Computed values

N2H4 on Ir(111) with one fcc-hollow O per four surface Ir atoms in a (2×2) arrangement (molecularly adsorbed at 0.98 per nm²) was studied in r²SCAN+rVV10, where its surface deformation energy equals 0.11 eV, its ΔE_def of the adsorbate equals 0.16 eV, its ΔE_int of the deformed adsorbate and slab equals -2.30 eV, its nonlocal dispersion contribution to the adsorption energy equals -0.31 eV, its zero-point vibrational energy difference upon adsorption equals 0.11 eV and its highest harmonic wavenumber of the adsorbate equals 3486 1/cm.

Within rev-vdW-DF2//r²SCAN+rVV10, an inhibitor layer of (dimethylamino)trimethylsilane (bound by SiMe3(NMe2) + H* → SiC3H9* + C2H7N) on methylated amorphous SiO2 with 2.8 Si-CH3/nm² and 1.4 OH/nm² (model of SiOCH) (surface cell area 1.45 nm²) (remark: r2SCAN+rVV10 missed its lab check on layers' densities and losses; another form might fill its gaps; one patch of a glass that a learned potential made; the slab may have a lower form) is found to have a reaction energy per added molecule from 0 to 0.7 per nm² of -0.94 eV and a reaction energy per added molecule from 0.7 to 1.4 per nm² of 0.30 eV.

Al(CH3)3 adsorbed on Al/Ni-terminated NiAl(110) precovered with 3.2 CH2CHCH2 per nm² (0.94 nm² cell) was studied in r²SCAN+rVV10//rev-vdW-DF2 (remark: the same calculation in rev-vdW-DF2 missed its lab check on clean surfaces), where its adsorption energy E_ads (negative = bound) equals -0.83 eV.

The reaction MoO2Cl2 → MoO2Cl* + Cl* at a full inhibitor layer of ethanol (bound by EtOH + OH* → C2H5O* + H2O; 5.9 per nm²) on a-HfO2 (6.7 OH/nm²) (surface cell area 1.19 nm², p = 10 Pa) was studied in transition-state theory on optB88-vdW//r²SCAN+rVV10 (remark: not checked against measurements; one patch of a glass that a learned potential made; with estimated vibrations), where its log10[k(400 °C)/s⁻¹] for the adsorbed precursor state reacting equals 2.3.

gaseous SeF3 (name: selenium trifluoride) was studied in binary-encounter-Bethe (BEB) theory on Hartree-Fock orbitals with an ωB97M-V threshold (remark: not checked against measurements), where its total electron impact ionisation cross-section at 100 eV equals 5.82 Å², its total electron impact ionisation cross-section at 200 eV equals 5.31 Å², its total electron impact ionisation cross-section at 500 eV equals 3.49 Å² and its total electron impact ionisation cross-section at 1000 eV equals 2.22 Å².

Within r²SCAN+rVV10, one CO2 molecule on a freestanding h-BN monolayer with one hydrogen-passivated nanopore (a six-atom hexagon removed, 6 rim atoms, one H per rim atom) (remark: r2SCAN+rVV10 missed its lab check on the few such cases measured; bonds of the sheet break open; the molecule pulls one of the sheet's atoms from its place; one such state, which may not be the lowest) is found to have an energy relative to the free gas (chemisorbed) of -0.71 eV.

Within ωB97M(2)//PBE0-D3(BJ), the gas-phase reaction WBr4 → WBr3 + Br (remark: not checked against measurements) is found to have an enthalpy change for the reaction at 298 K of 317.2 kJ mol⁻¹.

Within LAK on r²SCAN geometries, an In atom (bonded to 6 O; 2.93 Å from the defect) at interstitial H (charge +1; as a hydroxyl; nearest metals Ga at 2.3 Å, Zn at 2.6 Å, In at 2.8 Å, In at 2.9 Å and In at 3.0 Å) in amorphous InGaZnO4 (remark: such values missed their lab check, which had only other elements; a learned potential made the glass; includes a lasting rearrangement of the glass) is found to have a ¹¹⁵In quadrupolar coupling constant C_Q of -142 MHz.

The reaction [C5H7O2]* + Ru(chd)(CO)3 → [C5H7O2]Ru(chd)(CO)2* + CO (Ru(chd)(CO)3 = tricarbonyl(1,3-cyclohexadiene)ruthenium) at a full inhibitor layer of acetylacetone (enol) (bound by Hacac → C5H7O2* + ½ H2; 3.4 per nm²), less one molecule per cell, on clean (100) surface of TiN (surface cell area 1.78 nm²) was studied in rev-vdW-DF2//r²SCAN+rVV10 (remark: not checked against measurements; from a constrained structure, not a true saddle), where its apparent activation energy relative to the separated reactants equals 2.27 eV.

an isolated pair of neutral Ba and Hg atoms (lowest electronic state found, spin-unrestricted) was studied in scalar-relativistic LDA (remark: unlike r2SCAN's), where its net unpaired electron count at an internuclear distance of 3 Å equals 0.00.

the elementary step Mo(C6H6)(CO)3* + O* → Mo(C6H6)(CO)2* + CO2* on Mo(110) was studied in rev-vdW-DF2 (remark: this method missed its lab check), where its energy barrier measured from the isolated adsorbed reactants equals 2.38 eV.

Within RPBE on r²SCAN+rVV10 geometries, ferroelectric t-PbTiO3(001) (P4mm) between (001)-oriented palladium plates with no voltage across them (16 cation planes thick, ending in TiO2 below and PbO above, fcc Pd strained to fit the film, abrupt single-domain model, polarized away from the top interface) (remark: not checked against measurements; carriers spilled into the film in r2SCAN+rVV10, so barriers and fields reflect a pinned band edge, not the interface) is found to have an electric field across the film thickness (negative when opposing the polarisation) of -4.5 MV/cm.

Within binary-encounter-Bethe (BEB) theory on Hartree-Fock orbitals with an ωB97M-V threshold, gaseous Ni(allyl)2 (name: bis(allyl)nickel) (remark: not checked against measurements; Hartree-Fock's electronic state may differ from DFT's) is found to have a total electron impact ionisation cross-section at 8 eV of 0.196 Å², a total electron impact ionisation cross-section at 10 eV of 0.885 Å², a total electron impact ionisation cross-section at 12 eV of 1.66 Å², a total electron impact ionisation cross-section at 15 eV of 3.15 Å², a total electron impact ionisation cross-section at 20 eV of 6.39 Å² and a total electron impact ionisation cross-section at 30 eV of 11.4 Å².

HfCl4 on AlN(0001) with 75% of top Al sites capped by NH2 and 25% by NH3 (molecularly adsorbed at 1.00 per nm²) was studied in ωB97M-V//r²SCAN+rVV10 (remark: not checked against measurements; the slab has an unscreened polarization field), where its adsorption energy (negative if bound) equals -1.86 eV.

an N dangling bond (backed by two Si) near the interface of Si3N4 on Si(001) (4.1 Å into the amorphous Si3N4 from interface 2, total charge 0, reaction: N• + H2 → N-H + H) was studied in r2SCAN meta-GGA (remark: one path at one site in one model; the start was held apart, and is no minimum; the H2 is bound to the site; the released atom ends up bonded, not free; a carrier stays in the bands, so the reacting atoms have another charge; not checked against measurements), where its energy of reaction (final minus initial state) equals -0.82 eV.

Within harmonic transition-state theory on r²SCAN+rVV10//rev-vdW-DF2, the surface reaction Al(N(CH3)2)I2(ads) → AlI2(ads) + N(CH3)2(ads) on Al-terminated γ-TiAl(110) (remark: the same calculation in rev-vdW-DF2 missed its lab check on barriers; the slab's lower magnetic state isn't used) is found to have a log10 of the rate constant of the forward reaction in s⁻¹ at 200 °C of 4.5, a log10 of the rate constant of the forward reaction in s⁻¹ at 300 °C of 6.1, a log10 of the rate constant of the forward reaction in s⁻¹ at 400 °C of 7.2, a log10 of the site-normalized backward rate constant in s⁻¹ at unit coverages, 300 °C of 8.0 and a log10 of the reactive sticking probability at 300 °C of 0.0.